According to r²SCAN, ScFeRhGe [F-43m] has a magnetization M of 0.00 μ_B/atom.

According to HSE06, Li(NH3)I [Cmc21] has a theoretical E$_{g}$ (direct) of 5.16 eV.

At the r2SCAN+rVV10 level, Na2CuP [P63/mmc] shows a magnetization M of 0.00 μ_B/atom.

According to HSEsol, monoclinic CsAu$_{5}$S$_{4}$ [P2/m, monoclinic] has a theoretical energy band gap of 2.09 eV.

At the r2SCAN+rVV10 level, orthorhombic CsTcCl$_{5}$ [Pmmn, orthorhombic] shows an average volume per atom of 27.1 Å^3/atom.

At the r²SCAN level, Tl2Ba2O5 [Pnma] shows an ion-clamped dielectric constant (r²SCAN) of 5.48.

According to the learned potential PET-MAD, at its own relaxed structure and not DFT's, YThTaO6 [Cc] has a MLFF-relaxed volume of 13.23 Å^3/atom, a MLFF formation energy at the MLFF-optimized geometry of -3.756 eV per atom and a MLIP hull distance at the MLIP-optimized geometry of 20 meV per atom.

At the PBE level, cubic rubidium chlorate [P2$_{1}$3, cubic] shows a magnetization M of 0.00 μ_B/atom.

At the r²SCAN level, hexagonal Na$_{3}$GdO$_{2}$(O$_{2}$) [P6$_{3}$/mmc, hexagonal] shows a magnetization M of 0.00 μ_B/atom.

According to r2SCAN+rVV10, LiCa3N [Pm-3m] has a density of 1.91 g/cm^3, a cohesive energy per atom of 3.10 eV per atom and a DOS at E$_{F}$ of 0.694 per eV per atom.

At the r2SCAN+rVV10 level, LiBO2 [P21/c] shows a K$_{0}$ of 68 GPa.

According to r²SCAN, BaPb2F6 [I4/mmm] has an enthalpy of formation of -3.09 eV per atom.

According to r²SCAN, K2OsI6 [P21/c] has a maximum on-site magnetic moment of 1.35 μB, a magnetisation μ$_{0M}$ of 0.07 T and an energy gain of the FM state over the most stable alternative spin configuration of 0.0 meV per magnetic atom.

At the r2SCAN+rVV10 level, orthorhombic MgMnS$_{2}$ [Imm2, orthorhombic] shows a magnetization M of 0.00 μ_B/atom.

According to r2SCAN+U+rVV10, orthorhombic MgMnF$_{4}$ [Pnc2, orthorhombic] has a theoretical energy band gap of 4.43 eV.

At the r²SCAN level, CuFeF6 [R-3] shows a density of 4.00 g/cm^3, an energy relative to competing phases of -29 meV per atom and a cohesive energy per atom of 3.89 eV per atom.

At the r²SCAN level, vacancy-ordered double perovskite rubidium hexaiodopalladate shows a density of 4.75 g/cm^3, an energy relative to competing phases of 0 meV per atom and a cohesive energy per atom of 2.35 eV per atom.

In experiments on MnCO3 (calcite, R-3c), the ordered moment is 5 μB (for Mn). According to r2SCAN+U, rhombohedral manganese(II) carbonate [R32, rhombohedral] has a maximum on-site magnetic moment of 4.31 μB, a magnetisation μ$_{0M}$ of 0.00 T and an energy gain of the FM state over the most stable alternative spin configuration of -11.1 meV per magnetic atom.

At the r2SCAN+rVV10 level, orthorhombic NiFe$_{2}$S$_{6}$ [Pnnm, orthorhombic] shows a density of 4.78 g/cm^3 and a cohesive energy per atom of 4.19 eV per atom.

According to r²SCAN, monoclinic KFe$_{5}$CrS$_{7}$ [Cm, monoclinic] has an enthalpy of formation of -0.70 eV per atom.

At the r²SCAN level, orthorhombic TlBaLaCuO$_{5}$ [Aem2, orthorhombic] shows a density of 7.75 g/cm^3 and a cohesive energy per atom of 4.99 eV per atom.

According to r²SCAN, rhombohedral NiTiS$_{3}$ [R$\bar{3}$, rhombohedral] has a density of 3.87 g/cm^3 and a cohesive energy per atom of 4.67 eV per atom.

At the r²SCAN level, LiYb2Cl5 [C2/c] shows an enthalpy of formation of -2.48 eV per atom.

At the r2SCAN+rVV10 level, triclinic KGaSn$_{2}$Se$_{6}$ [P1, triclinic] shows an enthalpy of formation of -0.70 eV per atom.

At the PBE level, monoclinic Co$_{3}$BeB$_{4}$ [Pm, monoclinic] shows an enthalpy of formation of -0.27 eV per atom.

According to PBE, La3Ti4O12 [Amm2] has an enthalpy of formation of -3.25 eV per atom.

According to PBE, orthorhombic ordered NaI$_{0.75}$Br$_{0.25}$ [Cmcm, orthorhombic] has a magnetization M of 0.00 μ_B/atom.

According to r²SCAN, SrIrGe3 [I4mm] has an average volume per atom of 20.3 Å^3/atom.

At the PBE level, cubic elpasolite Cs$_{2}$NaEuCl$_{6}$ shows an average volume per atom of 33.3 Å^3/atom.

At the r²SCAN level, tetragonal LiVN [P4/nmm, tetragonal] shows a magnetization M of 0.00 μ_B/atom.

At the r2SCAN+rVV10 level, hexagonal CsNb$_{3}$S$_{6}$ [P$\bar{6}$2m, hexagonal] shows a K$_{0}$ of 43 GPa.

According to r²SCAN, orthorhombic Na$_{2}$CrTe$_{2}$ [Immm, orthorhombic] has a maximum on-site magnetic moment of 3.74 μB, a magnetisation μ$_{0M}$ of 0.00 T and an energy gain of the FM state over the most stable alternative spin configuration of -1 meV per magnetic atom.